## orthorhombic LiNa5S6 (Amm2, No. 38)
PET-MAD-S 1.6 (machine-learned potential) results
mean atomic volume: 21.4 Å3/atom

## tetragonal SnSiGe2 (I-42d, No. 122)
PBEsol results
mean atomic volume: 24.6 Å3/atom